Compound & Space group & System & Theory & Calculated band gap E_g [eV] \\
\hline
monoclinic C4H12AgN2O6 & C2/c, no. 15 & - & HSE06+D3(BJ) & 0.00 \\
cubic Cs4MoS4 & P-43m, no. 215 & constrained to the Rb4MoS4 lattice & HSEsol & 1.31 \\